CoNi2Ga (P4/mmm)
functional: hybrid DFT (HSE06)
net spin moment: 0.71 μB/atom